Calculated properties

Formula  System  Method  Remark  Result
In-Ga-O in the amorphous phase (In:Ga at. ratio 1:2)  In atom (neighbours O at 2.02, 2.13, 2.14, 2.16, 2.19 and 2.50 Å; nearest metal Ga at 3.13 Å), defect-free quenched configuration #7  LAK ΔSCF on r2SCAN geometries  not checked against measurements; a learned potential made the glass  ΔBE(In 3d) relative to the In mean in the defect-free film -0.41 eV
amorphous In-Zn oxide (In:Zn = 2:1)  In atom (neighbours O at 2.03, 2.07, 2.15, 2.21 and 2.33 Å; nearest metal In at 3.10 Å; 2.47 Å from the defect) at an O vacancy (charge +2; the missing O was bonded to 3 In; nearest metals In at 1.9 Å, In at 2.2 Å, In at 2.5 Å, In at 3.0 Å and In at 3.2 Å)  HSE06 ΔSCF on r2SCAN geometries  not checked against measurements; a learned potential made the glass; without the cell's charged background, about 0.2 eV higher per unit of positive charge  ΔBE(In 3d) relative to the In mean in the defect-free film 0.25 eV
In-Zn-O in the amorphous phase (In:Zn at. ratio 1:3)  In atom (with a share of the trapped electrons; neighbours O at 2.11, 2.31, 2.34 and 2.34 Å; nearest metal Zn at 2.61 Å; 2.2 Å from the defect) at an O vacancy holding one H (charge -1; as H on metal; the missing O was bonded to 1 In and 3 Zn; nearest metals Zn at 1.9 Å, Zn at 2.1 Å, Zn at 2.1 Å, In at 2.2 Å and Zn at 3.1 Å)  HSE06 ΔSCF on r2SCAN geometries  not checked against measurements; a learned potential made the glass; it may ionize in a larger cell; metals trap two of the electrons, and in HSE06 such forms are almost never as stable as charge +1; without the cell's charged background, about 0.2 eV higher per unit of positive charge  ΔBE(In 3d) relative to the In mean in the defect-free film -0.35 eV
a-HfO2 on a-InGaZn4O7  In atom (bonded to 4 O at 2.02 to 2.11 Å; 2.4 Å from the defect's centre; 3.8 Å into the amorphous InGaZn4O7 from the interface) at an O vacancy (charge +2; 5.5 Å into the amorphous InGaZn4O7 from the interface) in a stack  HSE06 ΔSCF  atoms' shifts narrowly missed their lab check; one small model of the interface; includes a wider rearrangement of the stack  In 3d core-level shift (CLS) referenced to the same atom in the defect-free cell 0.60 eV
amorphous SiO2 on amorphous InGaZnO4 (model 2)  In atom (bonded to 5 O at 2.05 to 2.21 Å; 1.8 Å from the defect's centre; 1.4 Å into the amorphous InGaZnO4 from the interface) at a Ga vacancy with added H (charge -2; 1.1 Å into the amorphous InGaZnO4 from the interface) in a stack  r2SCAN ΔSCF on HSE06 geometries  atoms' shifts narrowly missed their lab check; one small model of the interface; includes a wider rearrangement of the stack; atoms move off their sites  In 3d chemical shift from the average binding energy in the bulk-like region of the amorphous InGaZnO4 in the absence of the defect -0.39 eV
amorphous InGaZnO_x (In/Ga/Zn molar ratio 3/1/1)  In atom (neighbours O at 2.10, 2.12, 2.16, 2.16, 2.18 and 2.59 Å; nearest metal Zn at 2.90 Å; 2.96 Å from the defect) at interstitial H (charge +1; as a hydroxyl; nearest metals Ga at 2.4 Å, Zn at 2.4 Å, Zn at 2.7 Å, In at 3.0 Å and In at 3.2 Å)  LAK ΔSCF on r2SCAN geometries  not checked against measurements; a learned potential made the glass; without the cell's charged background, about 0.2 eV higher per unit of positive charge  ΔBE(In 3d) relative to the In mean in the defect-free film -0.18 eV
wurtzite gallium(III) nitride  Al_Ga–In_Ga, charge 0, atom: In with 4 N at 2.11 Å, part of the defect  HSE06 ΔSCF on r2SCAN geometries  such values missed their lab check, which had only other elements  In 3d core-level shift with respect to In_Ga in the 0 charge state 0.02 eV
In-Ga-O in the amorphous phase (In:Ga at. ratio 1:1)  In atom (with a share of the trapped electrons; neighbours O at 2.11, 2.12, 2.25 and 2.26 Å; nearest metal Ga at 2.67 Å; 3.15 Å from the defect) at interstitial H (charge -1; as a hydroxyl; nearest metals Ga at 2.3 Å, Ga at 2.5 Å, In at 2.5 Å, In at 3.2 Å and In at 3.2 Å)  HSE06 ΔSCF on r2SCAN geometries  not checked against measurements; a learned potential made the glass; metals trap two of the electrons, and in HSE06 such forms are almost never as stable as charge +1; includes a lasting rearrangement of the glass; without the cell's charged background, about 0.2 eV higher per unit of positive charge  ΔBE(In 3d) relative to the In mean in the defect-free film -0.54 eV
In-Ga-O in the amorphous phase (In:Ga at. ratio 3:1)  nearest metal to an H on metal at interstitial H (charge -1)  LAK ΔSCF on r2SCAN geometries  not checked against measurements; a learned potential made the glass; without the cell's charged background, about 0.2 eV higher per unit of positive charge; some sites may ionize in a larger cell; some sites aren't minima in HSE06; some sites include a lasting rearrangement of the glass; most sites probably have a lower form  average In 3d chemical shift at 26 indium sites from the mean indium binding energy in the defect-free film -0.23 eV; minimum In 3d core-level shift (CLS) across 26 In sites, referenced to the mean In binding energy in the defect-free film -0.67 eV; In 3d binding energy minus its mean over In atoms in the defect-free film, highest of 26 sites where the atom in question is In 0.22 eV; In 3d core-level binding energy shift relative to the In average in the defect-free film, averaged over the 10 sites bonded to 4 O and 1 H -0.02 eV; In 3d core-level binding energy shift relative to the In average in the defect-free film, averaged over the 14 sites bonded to 5 O and 1 H -0.39 eV
In-Zn-O in the amorphous phase (In:Zn at. ratio 1:5)  In atom (with a share of the trapped electrons; neighbours O at 2.17, 2.17, 2.22 and 2.32 Å; nearest metal Zn at 2.74 Å; 2.77 Å from the defect) at interstitial H (charge -1; as a hydroxyl; nearest metals Zn at 2.4 Å, Zn at 2.5 Å, Zn at 2.7 Å, Zn at 2.8 Å and In at 2.8 Å)  LAK ΔSCF on r2SCAN geometries  not checked against measurements; a learned potential made the glass; it may ionize in a larger cell; metals trap two of the electrons, and in HSE06 such forms are almost never as stable as charge +1; includes a lasting rearrangement of the glass; without the cell's charged background, about 0.2 eV higher per unit of positive charge  ΔBE(In 3d) relative to the In mean in the defect-free film -0.68 eV
In-Ga-O in the amorphous phase (In:Ga at. ratio 2:1)  In atom (neighbours O at 2.13, 2.16, 2.19, 2.22, 2.25 and 2.37 Å; nearest metal In at 3.26 Å; 2.53 Å from the defect) at interstitial H (charge +1; as a hydroxyl; nearest metals In at 2.5 Å, In at 2.7 Å, In at 2.7 Å, In at 2.8 Å and In at 2.9 Å)  r2SCAN ΔSCF  not checked against measurements; a learned potential made the glass; without the cell's charged background, about 0.2 eV higher per unit of positive charge  ΔBE(In 3d) relative to the In mean in the defect-free film 0.51 eV
amorphous In-Ga-Zn oxide (In:Ga:Zn = 2:1:2)  In atom (with a share of the trapped electrons; neighbours O at 2.08, 2.10 and 2.12 Å; nearest metal Zn at 2.56 Å; 5.11 Å from the defect) at interstitial H (charge -1; as a hydroxyl; nearest metals Zn at 2.6 Å, Zn at 2.7 Å, In at 2.7 Å, Ga at 3.0 Å and Zn at 3.2 Å)  r2SCAN ΔSCF  not checked against measurements; a learned potential made the glass; it may ionize in a larger cell; metals trap two of the electrons, and in HSE06 such forms are almost never as stable as charge +1; includes a lasting rearrangement of the glass; without the cell's charged background, about 0.2 eV higher per unit of positive charge  ΔBE(In 3d) relative to the In mean in the defect-free film -0.64 eV